Within LDA, a two-dimensional (2D) nanosheet of ordered In0.5Ga0.5S (space group R3m) (2-layer-thick film) is found to have a hole mass (harmonic mean over directions) of 3.261 m_e.